Computed values

Crystal; Space group; System; Theory; Remark; Result
ordered inverse spinel Zn2SnO4; P4122; interstitial Mg; DD-RSH-CAM + a hydrogenic model with r2SCAN's band mass; "a lower state may be missing; the guest may have taken a host atom's site; the host's gap may be too wide; this method missed its lab check"; "trap level Et − Ev (2+/+) 4.67 eV; trap depth Ec − Et (2+/+) 0.11 eV"
free-standing (100) slab of monoclinic (P21/c) Hf0.5Zr0.5O2 with 6 cation layers; -; hafnium and zirconium occupying alternate planes, 2 HF added to each face of the 27 Å² cell; one-shot HSE06 on r2SCAN+rVV10 orbitals and geometries; "not checked against measurements; sensitive to the arrangement of H; the k-mesh can miss a band edge"; bulk-referenced electron affinity (average of the two surfaces) 3.22 eV
orthorhombic (Pca2_1) Hf0.5Zr0.5O2(001) ferroelectric capacitor with Mo(110) electrodes at zero bias; -; 8 cation planes thick, ordered alloy, bcc Mo strained to fit the film, abrupt single-domain model, polarization counted from cubic fluorite, with Ta in place of all the outermost cations and 1/2 O added for each outermost cation at its top interface, polarized away from the top interface; TASK on r2SCAN+rVV10 geometries; not checked against measurements; electric field across the film thickness (negative when opposing the polarisation) -3.4 MV/cm
amorphous Si3N4 substrate covered with NH2 at 4.3 per nm² and NH at 4.3 per nm²; -; etch step (*N)3Si(NH2) + HF(g) + NH3(g) → (*N)3SiF + NH3(g) + NH3(g) (HF replacing NH2, with NH3 as the proton's relay), four-coordinate Si site, Si-N = 1.72/1.75/1.77/1.77 Å in the initial state, 1.72 Å bond dissociates, 1.16 nm² periodic cell; HSE06-D3(BJ)//r2SCAN+rVV10; "r2SCAN+rVV10 missed its lab check on barriers; a lower adsorbed state, with the proton already passed, may exist; a proton is already shared or passed in the adsorbed state; its edge-sharing tetrahedra may be unusually reactive; one patch of a glass that a learned potential made; one site of one small amorphous model; the surface is metastable, as it has a lower form"; E_act (adsorbed reactants → TS) 1.41 eV
reaction Ir(EtCp)(cod)* → Ir(cyclo[C(CHCH3)CHCHCHCH])(cod)* + H* on Ir(111) precovered with 3.7 NH per nm²; -; 1.61 nm² cell, cod: 1,5-cyclooctadiene; RPBE//rev-vdW-DF2; "the search may have missed a lower arrangement of the layer; it binds differently on the clean surface"; coverage-induced shift of the transition-state energy from its clean-surface value, both relative to the gas phase 0.50 eV
glassy InGaZnO4; -; "O atom (bonded to 1 In, 1 Ga and 1 Zn; 3.94 Å from the defect) at interstitial H (charge -1; as a hydroxyl; nearest metals Zn at 2.6 Å, Zn at 2.7 Å, In at 2.7 Å, In at 2.9 Å and Zn at 3.4 Å)"; HSE06 on r2SCAN geometries; "such values missed their lab check; a learned potential made the glass; it may ionize in a larger cell; metals trap two of the electrons, and in HSE06 such forms are almost never as stable as charge +1"; ¹⁷O quadrupole coupling constant (C_Q) 5.87 MHz
Mn segregated to the coincidence interface between Mo(110) and Si-terminated 3C-SiC(111); -; areal solute density 1/0.84 nm⁻², commensurate 6:5 surface cells, θ = 19.5°, ε(SiC) = 2.3%, 0.2%; r²SCAN; "not checked against measurements; an idealized interface, with no sites tried inside the SiC"; surface segregation energy, substitutional solute in bulk Mo to the Mo fracture surface, negative if bound -0.79 eV
amorphous In-Ga-Zn oxide (In:Ga:Zn = 4:1:1); -; "In atom (bonded to 5 O; 3.96 Å from the defect) at interstitial H (charge +1; as a hydroxyl; nearest metals In at 2.7 Å, In at 2.7 Å, In at 2.8 Å, In at 3.0 Å and In at 3.1 Å)"; LAK on r2SCAN geometries; "such values missed their lab check, which had only other elements; a learned potential made the glass; the structure isn't a minimum in HSE06; includes a lasting rearrangement of the glass"; C_Q (e²qQ/h) of ¹¹⁵In 205 MHz
the reaction SiHCl* → SiH* + Cl* on Cu(111); -; -; harmonic transition-state theory on optB88-vdW//rev-vdW-DF2; the same calculation in rev-vdW-DF2 missed its lab check on barriers; "log10(k1/s⁻¹), forward step, T = 200 °C 9.0; log10(k1/s⁻¹), forward step, T = 300 °C 9.6; log10(k1/s⁻¹), forward step, T = 400 °C 10.0; lg(k_rev/s⁻¹) at 300 °C, site-normalised, unit coverages 9.8"
a free-standing (001) film of 6 cation layers cut from polar orthorhombic (Pca21) HfO2; -; polar axis c, with 3 H2O taken up on each face per 26 Å² cell, faces named by its polarization as cut; r2SCAN+rVV10; "not checked against measurements; the film left that phase as it relaxed, and what it became depends on the search"; "mean cation–O bond length for 4-coordinate O on the negatively polarized surface 2.16 Å; average Bader charge of 4-fold cation-coordinated oxygen at the negatively polarized surface -1.34 e; ⟨d(M–OH)⟩ for OH bound to 1 cation on the P− face 2.04 Å; average Bader charge qB of OH attached to 1 cation on the negatively polarised face -0.66 e; ⟨d(M–OH)⟩ for μ_2-OH on the P− face 2.10 Å; average Bader charge of OH coordinated to 2 cations on the negatively polarized surface -0.67 e"
bare Ru(0001); -; "band of the antisymmetric Ru-O stretch of O bonded to C and three Ru (mixed with the skeletal bend at Ru bonded to O and 9 Ru; 2 modes per cell) at the reacting site before the step OMe* + H* → MeOH (earlier: MeOH dissociates at a bond to H), 1.0 nm² cell"; GGA-PBEsol; -; average length of the stretching bonds 2.136 Å
an O vacancy near the interface of SiO2 on Si0.75Ge0.25(110) strained to Si; -; 5.5 Å into the amorphous SiO2 from interface 2, at a site bonded to 2 Si; HISS; "one site in one model; shallow levels aren't counted"; stable charge state for EF from EV to EC in Si0.75Ge0.25 0.00 e
interfacial H in the Mo(110)/Ta-TaN(0001) coincidence interface (Ta-terminated TaN, WC structure type); -; areal solute density 1/1.05 nm⁻², commensurate 15:14 surface cells, θ = 0.4°, ε(TaN) = 1.4%, -0.7%; RPBE; "not checked against measurements; an idealized interface, with no sites tried inside the TaN"; solute binding energy at the most stable site relative to an interstitial site in bulk Mo, negative if bound -0.75 eV
a free-standing (110) film of 3 cation layers cut from rock salt (Fm-3m) MgO; -; bare; one-shot HSE06 on r2SCAN+rVV10 orbitals and geometries; "not checked against measurements; the k-mesh can miss a band edge"; bulk-referenced electron affinity (average of the two surfaces) -0.90 eV
anatase TiO2 supercell of 8 formula units with 4 Ti replaced by Y and 2 O vacancies; -; lowest-energy configuration in the search, zero-stress geometry, symmetry C2/c, a ≤ b along the parent anatase axes; LDA; "not checked against measurements; the anatase cell is probably only metastable; the anatase cell is partly reconstructed"; "a-axis length 3.662 Å; unit-cell dimension b 3.938 Å; c-axis length 10.773 Å; V per formula unit 38.65 Å³; largest absolute difference between a cell angle and 90° 5.7 degrees"
clean Si(001)-(2×1) surface; -; reaction Si3H8(g) → SiH(SiH3)2* + H* (dissociative adsorption) at neighbouring atoms of two dimers in one row (bare Si and bare Si), 2.36 nm² surface cell; rev-vdW-DF2//r2SCAN+rVV10; "r2SCAN+rVV10 missed its lab check on barriers; a barrierless path may exist; a state with two lone dangling bonds may have a lower, spin-polarized form"; "barrier height referenced to the adsorbed state 0.39 eV; apparent activation energy (TS relative to the separated reactants) -0.34 eV; backward reaction barrier 1.84 eV; overall energy barrier (largest rise from any state to a later one) 0.39 eV"
cubic AuAl2; Fm-3m; Au–Al vacancy pair; GGA-PBEsol; the same calculation in r2SCAN missed its lab check on diffusion in compounds; E_f,eff (300 °C, stoichiometric composition) 3.36 eV
near-surface H diffusion into the Si-terminated NiSi2(111) slab; -; H coverage 9.8 nm⁻² (5 per cell), least strongly bound atom, lowest-energy adsorption site → lowest-energy subsurface site (depth ≤ 2.58 Å), others stay on the surface; r2SCAN+rVV10 on rescaled rev-vdW-DF2 geometries; not checked against measurements; overall energy barrier without zero-point correction 1.52 eV
ZrMoSi; Pnma; r2SCAN structure, axes b < a < c; HSE06 + Boltzmann transport with a constant mean free path; not checked against measurements; "transverse orbital magnetoresistance Δρ/ρ at Bλ = 100 T nm (averaged over three axes) 3.2 %; transverse orbital magnetoresistance Δρ/ρ at Bλ = 1000 T nm (averaged over three axes) 85 %; three-axis-averaged longitudinal orbital magnetoresistance at Bλ = 100 T·nm 1.3 %; three-axis-averaged longitudinal orbital magnetoresistance at Bλ = 1000 T·nm 26 %"
the gas-phase dissociative ionization e⁻ + In(OH)2 → In(OH)⁺ + OH + 2 e⁻; -; -; PBE0-D3(BJ)//ωB97X-D3(BJ); not checked against measurements; thermodynamic threshold energy at 0 K 10.69 eV
freestanding GaN thin film with (11-20) orientation and 10 cation layers derived from the wurtzite structure (P63mc); -; each surface carrying 3 added HF per 29 Å²; r2SCAN+rVV10; "not checked against measurements; some molecules are loosely bound and turn easily; sensitive to the arrangement of H"; "mean bond length of F bound to 1 cation (at the face with the higher vacuum level) 1.81 Å; mean Bader charge of F bound to 1 cation (at the face with the higher vacuum level) -0.75 e; mean Bader charge of FH bound to no cations (at the face with the higher vacuum level) -0.02 e; average bond length d of NH with 3 cation neighbors on the higher-vacuum-level side 1.94 Å; average Bader charge of NH bonded to 3 cations on the surface with the higher vacuum level -1.03 e"
the aqueous oxidation of the In-P bond of In(OH)2(H2O)-PH2 (a cluster model of InP) by HO2⁻; -; 3 further explicit waters, etchant at 1 mol/L, multistep oxidation; ωB97M-V/C-PCM//B3LYP-D4; "this method missed its lab check; includes the metal's uptake of water; the metal may hold too few waters"; "Gibbs free energy of association of the separated reactants into the reactant complex at 25 °C -59.9 kJ mol⁻¹; Gibbs energy of the first intermediate relative to the separated reactants (with the bond whole and no new group other than water on the metal after the oxidant has split, 25 °C) -361.2 kJ/mol; G(TS2) − ΣG(isolated reactants) for the In–O bond-forming step at 25 °C -349.5 kJ mol⁻¹; Gibbs energy of the second intermediate relative to the separated reactants (with the bond whole and a new group other than water on the metal after the oxidant has split, 25 °C) -352.0 kJ/mol; ΔG‡ of TS3 (step with 2 H transfers) with respect to the separated reactants at 25 °C -329.0 kJ mol⁻¹; Gibbs energy of the third intermediate relative to the separated reactants (with the bond whole and a new group other than water on the metal after the oxidant has split, 25 °C) -344.3 kJ/mol"
O vacancy in amorphous Al2O3 stack with Pt(111) electrodes; -; in a-Al2O3, 9.0 Å from the outermost atomic plane of the electrode at interface 2, coordinated by 3 Al, 9.9×10¹³ cm⁻²; HSE06; "one site in one model; includes a wider rearrangement of the stack; run without spin; not checked against measurements"; "defect formation energy for electrons exchanged with the electrode Fermi level, with respect to O2 molecules 2.37 eV; O scavenging energy, site to electrode interstitial (negative if favorable) 3.22 eV; ΔE(O: this site → nearer interface), negative if favorable 1.21 eV"
an isolated pair of neutral Mg and Hg atoms; -; lowest electronic state found, spin-unrestricted; scalar-relativistic Hartree-Fock; unlike r2SCAN's; "number of excess majority-spin electrons at a distance of 1.1 Å 4; number of excess majority-spin electrons at a distance of 1.6 Å 2; number of excess majority-spin electrons at a distance of 1.8 Å 2"
amorphous 2:1:3 indium-gallium-zinc oxide; -; O atom (bonded to 2 In and 2 Zn at 1.96 to 2.18 Å), melt-quench model no. 2, without defects; LAK on r2SCAN geometries; "such values missed their lab check; a learned potential made the glass"; ¹⁷O quadrupole coupling constant (C_Q) -2.99 MHz
reaction Rh(cyclo[CH2CH2CHCHCH2CHCHCH])(Cp)* → Rh(Cp)* + cyclo[CH2CH2CHCHCH2CHCHCH]* on Rh(111); -; -; harmonic transition-state theory on rev-vdW-DF2; "this method missed its lab check on barriers; a bond is so stretched that an adsorbate may be little more than its pieces; close to its periodic image, so may depend on the cell's size; DFT didn't follow the whole path; the saddle is mainly another motion than the bond's breaking"; "log10(k1/s⁻¹), forward step, T = 200 °C 2.2; log10(k1/s⁻¹), forward step, T = 300 °C 3.9; log10(k1/s⁻¹), forward step, T = 400 °C 5.1"
diamond-cubic Ge; -; substitutional S impurity, net spin moment: 0 μB for charge +2, 1 μB for charge +1; DD-r2SCAN; such values missed their lab check; "0 K emission peak width (FWHM) for capture of a CBM electron by the +2 charge state 0.05 eV; photoluminescence linewidth at 0 K for recombination of a valence-band hole with the defect in charge state +1 0.05 eV"
gaseous ZrF4(OH2); -; name: aquatetrafluorozirconium; ωB97X-D3(BJ); -; "Hirshfeld charge of the zirconium atom 0.91 e; lowest F Hirshfeld atomic charge -0.29 e; maximum Hirshfeld atomic charge q_max(F) -0.28 e; Hirshfeld charge on the aqua ligand 0.23 e"
B-doped zinc-blende Al0.75Sc0.25N (2.08% of cations replaced); -; zero stress, one Al35Sc12BN48 special quasirandom structure (SQS); r2SCAN+rVV10; not checked against measurements; relative energy with respect to the wurtzite phase 96.7 meV per formula unit
Sr3Hf2O7 in the Ruddlesden-Popper structure; -; (001) film biaxially strained by -2%, C2/c structure, indexed on the parent RP cell with a ≤ b, single domain, clamped at constant strain, 0 K; r2SCAN+rVV10 with PBEsol's Born charges and ε∞; not checked against measurements; "orientationally averaged static dielectric constant 25.2; out-of-plane static dielectric constant 16.5; static dielectric constant ε0 in the a direction 29.5; b-axis static k value 29.5; total (ionic + electronic) dielectric constant in the c direction 16.5"
bromellite (BeO); -; interstitial H, in the lowest-energy configuration along its migration path; r²SCAN; "a rival form or path lies close; not checked against measurements"; "relaxation volume at charge +1, Fermi level at the top of the valence band 4.6 Å³; trace of the relaxation volume tensor for q = +1, EF at the CBM 12.5 Å³"
amorphous In-Ga oxide (In:Ga = 3:1); -; "In atom (with a share of the trapped electrons; neighbours O at 2.11, 2.15, 2.16, 2.25 and 2.35 Å; nearest metal In at 2.72 Å; 3.14 Å from the defect) at interstitial H (charge -1; as a hydroxyl; nearest metals In at 2.6 Å, In at 2.6 Å, In at 2.6 Å, In at 2.8 Å and In at 3.1 Å)"; HSE06 on r2SCAN geometries; "such values missed their lab check, which had only other elements; a learned potential made the glass; it may ionize in a larger cell; metals trap two of the electrons, and in HSE06 such forms are almost never as stable as charge +1; includes a lasting rearrangement of the glass"; "C_Q (e²qQ/h) of ¹¹⁵In -192 MHz; EFG tensor asymmetry 0.30"